Simulation summary

| formula | symmetry | system | theory | ionization potential [eV] |
|---|---|---|---|---|
| Na2UO5B(001) | Cmcm | terminated by a half layer of Na, with O beneath, from the bulk band edges | hybrid DFT (HSE06) | 4.5 |
| Mg2CaAs2(10-11) | P-3m1 | Mg-terminated, with As beneath, from the bulk band edges | DFT (r2SCAN) | 3.9 |
| Nb3ZrO6(21-34) | R-3 | terminated by Zr0.5Nb0.5O2 (out of Nb3ZrO6), with Zr0.5Nb2.5O4 (out of Nb3ZrO6) and Nb3ZrO6 beneath, from the bulk band edges | DFT (r2SCAN) | 3.5 |
| CaBiO5P(001) | P-1 | O-terminated, with Bi beneath, from the bulk band edges | hybrid DFT (HSE06) | 6.4 |
| RuGaF6(10-14) | R-3 | F-terminated, with F and GaRuF2 beneath, from the bulk band edges | DFT (r2SCAN) | 7.1 |
| Ba3TeS2(10-10) | P-3m1 | terminated by a half layer of BaTe, with BaS beneath, from the bulk band edges | hybrid DFT (HSE06) | 4.7 |
| calcium pyrotantalate(110) | Cmc2_1 | CaO-terminated, with O beneath, from the bulk band edges | DFT (r2SCAN) | 6.2 |
| Wadsley–Roth VNb9O25(100) | - | O-terminated, with Nb (out of NbO), O (out of NbO2), a half layer of O, NbO (out of NbO2), O (out of NbO) and O beneath, from the bulk band edges | hybrid DFT (HSE06) | 7.1 |
| FeCaO2Cl(10-1) | C2/m | Cl-terminated, with FeO2 beneath, from the bulk band edges | hybrid DFT (HSE06) | 7.0 |
| melilite-type ZnBa2Ge2O7(110) | - | GeO-terminated, with 2 O beneath, from the bulk band edges | hybrid DFT (HSE06) | 7.7 |
| GaIn3O6(110) | Ia-3 | InO2-terminated, with O beneath, from the bulk band edges | hybrid DFT (HSE06) | 7.4 |
| Cu2CoSiO5 | C2/m | (001) surface, ending in Cu over 2 O, from the bulk band edges | r²SCAN+U | 5.7 |
| Be2Ge2AsP3 | C2 | (11-1) surface, ending in BeP over GeP, from the bulk band edges | hybrid DFT (HSE06) | 5.6 |
| Mn2MoP12(20-1) | C2/c | P-terminated, with P, P and P beneath, from the bulk band edges | hybrid DFT (HSE06) | 5.8 |
| Al2GaCu3Se6(11-2) | C2 | terminated by 3 Se, with 3 Al, 3 Se and Ga2Al beneath, from the bulk band edges | hybrid DFT (HSE06) | 5.9 |
| xenotime yttrium phosphate(110) | - | terminated by 2 O, with YP beneath, from the bulk band edges | hybrid DFT (HSE06) | 9.0 |